First-principles data

Cs₂(NH₃)H₂ [Cm, monoclinic] by r2SCAN shifted to the HSE06 gap => refractive index n (λ → ∞) 1.63, ε_inf 2.65, RI at 589 nm 1.67, birefringence in the long-wavelength limit 0.017, 589 nm birefringence 0.017, V-number 19
AgCo₂GaF₈ [C2/m, monoclinic] by r2SCAN+U => Ga 4p orbital occupancy per atom 0.5, occupied Ga 4p band center relative to the valence band maximum -6.80 eV, F 2p orbital occupancy per atom 5.7, occupied F 2p band center relative to the valence band maximum -5.29 eV
SrZr₃N₄ [R-3m, rhombohedral] by r²SCAN => ω_p 4.58 eV, v_F,rms 6.87 ×10⁵ m/s, resistivity–mean free path product (ρλ) 17.0 ×10⁻¹⁶ Ω m², ħω_p,min 3.94 eV, maximum plasma frequency 4.87 eV, electrical resistivity times electron mean free path (ρ·λ) for transport along the best axis 14.6 ×10⁻¹⁶ Ω m²
LaCuSe₂ [P2₁/c, monoclinic] by r2SCAN+rVV10 => energy offset between the first and second valence bands 0.08 eV
UMoB₄ [Pbam, orthorhombic] by r²SCAN => U 6d projected DOS at the Fermi level (states/eV per U atom) 0.19, U 5f projected DOS at the Fermi level (states/eV per U atom) 1.45, Mo 4d projected DOS at the Fermi level (states/eV per Mo atom) 0.71, B 2p projected DOS at the Fermi level (states/eV per B atom) 0.069
MgCo4Al8 [I4/mmm] by r²SCAN => bulk modulus 133 GPa
AgCoPdO4 [Imma] by r2SCAN+U => O 2p orbital occupancy per atom 4.9, occupied O 2p band center relative to the valence band maximum -4.20 eV
FeRh₇ [Fm-3m, cubic] by r²SCAN => mean atomic volume 13.6 Å³/atom